compound; system; theory; remark; result
the reaction NH3* → NH2* + H* on Ru(10-15) precovered with 1.8 acac per nm²; 1.69 nm² cell, acac: acetylacetonate; harmonic transition-state theory on r²SCAN+rVV10//rev-vdW-DF2; the same calculation in rev-vdW-DF2 missed its lab check on clean surfaces' barriers; "log10 of the forward rate constant in s⁻¹ (200 °C) 1.8; log10 of the forward rate constant in s⁻¹ (300 °C) 3.8; log10 of the forward rate constant in s⁻¹ (400 °C) 5.1; log10 of the backward rate constant in s⁻¹ (300 °C, per site at unit coverages) -0.7"
reaction Rh(hfac)(CO)2* → Rh(CF3C(O)CC(CF3)O)(CO)2* + H* on Rh(111) precovered with 7.6 H per nm²; 1.57 nm² cell, hfac: hexafluoroacetylacetonate; harmonic transition-state theory on r²SCAN+rVV10//rev-vdW-DF2; "the same calculation in rev-vdW-DF2 missed its lab check on clean surfaces' barriers; the slab's lower magnetic state isn't used; may be too fast, as any rise to the separated fragments isn't counted"; "log10 of the forward rate constant in s⁻¹ (200 °C) -0.2; log10 of the forward rate constant in s⁻¹ (300 °C) 2.2; log10 of the forward rate constant in s⁻¹ (400 °C) 3.9; log10 of the reaction probability per collision from the gas (300 °C, if the layer doesn't block it) 0.0"
*IrF6 → *IrF5 + *F over Ir(100); -; harmonic transition-state theory on r²SCAN+rVV10//rev-vdW-DF2; the same calculation in rev-vdW-DF2 missed its lab check on barriers; "log10 of the forward rate constant in s⁻¹ (200 °C) 11.9; log10 of the forward rate constant in s⁻¹ (300 °C) 12.0; log10 of the forward rate constant in s⁻¹ (400 °C) 12.2; log10 of the backward rate constant in s⁻¹ (300 °C, per site at unit coverages) -2.5; log10 of the reaction probability per collision from the gas (300 °C) 0.0"